r2SCAN predicts that Bi2Se2ICl (space group Pmn21, No. 31) has an average distance from Cl to its 2 nearest neighbors of 2.931 Å.
r2SCAN predicts that CdRbSbBr2Cl4 (space group C2, No. 5) has an average distance from Cl to its 2 nearest neighbors of 2.653 Å and an average distance from Br to its 2 nearest neighbors of 2.815 Å.
r2SCAN predicts that Ag3Br3Cl2 (space group Cm) has an average distance from Cl to its 2 nearest neighbors of 2.505 Å and an average distance from Br to its 2 nearest neighbors of 2.608 Å.
PBEsol predicts that Cd4AtCl7 (space group P1, No. 1) has an average distance from Cl to its 2 nearest neighbors of 2.477 Å.
HSE06 predicts that MgKSbBr2Cl4 (space group C2, No. 5) has an average distance from Cl to its 2 nearest neighbors of 2.592 Å and an average distance from Br to its 2 nearest neighbors of 2.751 Å.